## Sn3S2Se4 (R3), at 1 GPa
PBE+D3(BJ) results
cell parameter a: 6.526 angstrom
lattice parameter c: 17.45 angstrom
density ρ: 5.700 g cm⁻³
mean distance to the closest neighbouring atom: 2.647 angstrom
distance from sulfur to the closest atom in its first coordination shell: 2.604 angstrom
first-shell S bond distance (max.): 2.608 angstrom

## Sn5Co6Tm3 (Immm)
DFT-PBE results
cell parameter a: 4.295 angstrom
length of lattice vector b: 9.604 angstrom
lattice parameter c: 12.31 angstrom

## dinickel boride (I4/mcm)
DFT-PBE results
cell parameter a: 4.974 angstrom
lattice parameter c: 4.267 angstrom
density ρ: 8.067 g cm⁻³
mean distance to the closest neighbouring atom: 2.133 angstrom
experiment: a = 4.989, c = 4.246 Å (CuAl2 type, X-ray powder diffraction), density = 7.9 g/cm³ (CuAl2 type)

## zirconium titanate (Cmmm), +0.5% (001) biaxial strain
DFT-PBEsol results
cell parameter a: 6.674 angstrom
length of lattice vector b: 6.740 angstrom
lattice parameter c: 3.097 angstrom
density ρ: 4.841 g cm⁻³
mean distance to the closest neighbouring atom: 1.991 angstrom
distance from titanium to the closest atom in its first coordination shell: 1.963 angstrom
experiment: unstrained ZrTiO4 (orthorhombic, Pbcn): density = 5.15 g/cm³ (theoretical density from unit cell)

## SnPbSSe (P-6m2)
r²SCAN+rVV10 results
cell parameter a: 3.857 angstrom
lattice parameter c: 22.08 angstrom
density ρ: 5.101 g cm⁻³
mean distance to the closest neighbouring atom: 2.691 angstrom
distance from tin to the closest atom in its first coordination shell: 2.717 angstrom
first-shell Sn bond distance (max.): 2.717 angstrom

## SnGe2O6 (C2), +1.2% (001) biaxial strain
DFT-r2SCAN results
cell parameter a: 9.257 angstrom
length of lattice vector b: 4.999 angstrom
lattice parameter c: 5.823 angstrom
density ρ: 4.437 g cm⁻³
mean distance to the closest neighbouring atom: 1.769 angstrom
distance from oxygen to the closest atom in its first coordination shell: 1.738 angstrom

## SnSb2Te4, two-dimensional (2D) nanosheet
DFT-PBEsol results
cell parameter a: 4.290 angstrom
mean distance to the closest neighbouring atom: 3.036 angstrom
z_max − z_min of the atomic positions: 11.01 angstrom
distance from tin to the closest atom in its first coordination shell: 3.111 angstrom
first-shell Sn bond distance (max.): 3.111 angstrom

## SnAlPr (I41md)
DFT-PBE results
cell parameter a: 4.460 angstrom
lattice parameter c: 15.99 angstrom
density ρ: 5.984 g cm⁻³
mean distance to the closest neighbouring atom: 2.885 angstrom
distance from aluminum to the closest atom in its first coordination shell: 2.621 angstrom
first-shell Al bond distance (max.): 2.621 angstrom